Simulation summary

## shorted BaTiO$_{3}$-based FeCAP (P4mm phase, (001) orientation) with Cr(001) electrodes, 17 cation planes thick, ending in BaO, bcc Cr strained to fit the film, abrupt single-domain model, polarity named as it started, planes counted from the interface that the polarization points away from
r²SCAN+rVV10 results
remark: not checked against measurements; the film lost most of its polarization as it relaxed
average cation Bader charge in cation layer 13: 1.56 e
average cation Bader charge in cation layer 14: 2.24 e
average cation Bader charge in cation layer 15: 1.56 e
average cation Bader charge in cation layer 16: 2.19 e
average cation Bader charge in cation layer 17: 1.44 e

## second transition state in the aqueous cleavage of the Si-N bond of Si(NHSiH3)2F-NHSiH3 (a cluster model of silicon nitride) by OH⁻ with N(CH3)4⁺, 3 further explicit waters, etchant at 1 mol/L, its parts already together, associative path; at this point: H transfer
B3LYP-D4/C-PCM results
interatomic distance r(Si-N) for the bond to the departing group: 1.919 Å
imaginary-mode frequency ν$_{i}$ (magnitude): 943 cm^-1

## ordered Hf$_{0.5}$Zr$_{0.5}$O$_{2}$ [Pc], substitutional N impurity at the O site adjacent to an O-site vacancy ($\mathrm{N_{O}}$–$\mathrm{V_{O}}$), polar orthorhombic phase, Hf and Zr in alternate (001) planes, charge +1, on the O site with 2 Hf at 2.04 to 2.13 Å and 1 Zr at 2.17 Å and the O site with 2 Hf at 2.13 to 2.25 Å and 2 Zr at 2.13 to 2.26 Å, atom: Zr with 5 O at 2.06 to 2.17 Å and 1 N at 2.13 Å, 2.1 Å from the defect
r²SCAN ΔSCF results
remark: such values missed their lab check, which had only other elements
Zr 3d core-level shift (CLS) referenced to the ideal bulk crystal: -0.28 eV
initial-state contribution to the Zr 3d core-level shift relative to the perfect crystal: -0.17 eV
ΔE$_{B}$(Zr 3d) due to final-state effects (vs. the pristine host): -0.11 eV

## ordered Ge$_{0.25}$Si$_{0.75}$ [P$\bar{4}$m2], substitutional Nb impurity at the Si site ($\mathrm{Nb_{Si}}$), ordered alloy, 2g site coordinated by 2 Si and 2 Ge, mean distance 2.38 Å
r²SCAN with HSE06 band edges results
remark: this method missed its lab check
maximum stable charge state, q$_{max}$: 1 e
lowest stable net charge: -1 e

## α-AlF3(01-12) at its fivefold site, reaction Al* + 3 F* + SiBr4(g) → Al vacancy + AlF2Br(g) + SiFBr3(g) at a top Al atom (originally bonded to 5 F), 1.92 nm² cell
r²SCAN+rVV10 results
remark: this method missed its lab check on which materials etch
net reaction energy per atom removed: 5.36 eV

## gaseous Nb(OEt), name: ethoxoniobium
ωB97M-V//ωB97X-D3(BJ) results
energy of the optimised cation relative to the vertically ionised molecule: -0.45 eV
change in anion energy upon geometry optimization from the neutral structure: -0.03 eV

## Cr replacing Al at the 180° (11$\bar{2}$0) DW in wurtzite-phase AlN, armchair-type inversion boundary, defect charge 0, wall area per defect 107 Å²
r²SCAN+rVV10 results
shortest Cr bond length at the most stable site at the domain wall: 1.94 Å
AIM charge of Cr (Bader partitioning) at its optimal site at the domain wall: 1.59 e
magnetic moment of Cr (at its best place at the wall): 2.61 μB
minimum bond length at Cr in the domain where the defect is lowest in energy: 1.95 Å
net atomic charge of Cr from Bader analysis, preferred domain: 1.59 e
magnetic moment of Cr (in its preferred domain): 2.60 μB

## m-hafnium oxide, substitutional Si impurity at the Hf site ($\mathrm{Si_{Hf}}$), charge -1, spin 1/2, about C1 symmetry, nucleus: Hf with 7 O at 2.03 to 2.24 Å, 3.46 Å from the atom with the most spin
r²SCAN on HSE06 geometries results
integrated spin magnetization in the atom's Voronoi volume: 0.010 electrons

## monoclinic gallium oxide, substitutional Mg impurity at the Ga site ($\mathrm{Mg_{Ga}}$), charge +1, spin 1, on the Ga site with 6 O at a mean 2.00 Å, about C1 symmetry, nucleus: O with 3 Ga at 1.90 to 2.05 Å, 4.64 Å from the atom with the most spin
r²SCAN on HSE06 geometries results
electric quadrupole interaction constant eQV_zz/h of O-17: -1.87 MHz
integrated spin magnetization in the atom's Voronoi volume: 0.366 electrons

## amorphous TiO2 with 4.1 OH per nm², reaction O-H* + Ru(EtCp)2 → O-Ru(EtCp)* + EtCpH (Ru(EtCp)2 = bis(ethylcyclopentadienyl)ruthenium) at a full inhibitor layer of aniline (bound by aniline + OH* → C6H6N* + H2O; 2.7 per nm²), less one molecule per cell,, 1.46 nm² cell
optB88-vdW//r²SCAN+rVV10 results
remark: not checked against measurements; one patch of a glass that a learned potential made; the separated products may be too high
ΔE, separated reactants → separated products: 0.36 eV

## reaction SiCl2N(C(CH3)(NCH3))(CH3)* → Me-amd* + SiCl2* on Ni/Si-terminated NiSi(010) (axes b < a < c), Me-amd: N,N'-dimethylacetamidinate
rev-vdW-DF2 results
remark: this method missed its lab check
activation barrier relative to the adsorbed reactant: 0.39 eV

## amorphous Si$_{3}$N$_{4}$ with 4.3×10¹⁴ cm⁻² NH$_{2}$ and 4.3×10¹⁴ cm⁻² NH, reaction N-H* + SnCl4 → N-SnCl3* + HCl, lateral cell area: 1.16 nm²
rev-vdW-DF2//r²SCAN+rVV10 results
remark: r2SCAN+rVV10 missed its lab check on barriers; its edge-sharing tetrahedra may be unusually reactive; one patch of a glass that a learned potential made; the saddle may be that of another motion; the slab has a lower form
barrier height measured from the adsorbed state: 0.72 eV
transition-state energy referenced to the reactants at infinite separation: -0.66 eV
largest local barrier along the path, from an on-path minimum: 0.90 eV